Simulation summary

Formula & Space group & System & Method & Average Hubbard interaction ⟨U⟩ by the linear-response (LR) method [eV] & Mean extended Hubbard parameter V for metal–ligand pairs (linear response) [eV] \\
\hline
La4V3SiO16 & C2 & element: V & PBEsol+U+V & 6.77 & 1.51 \\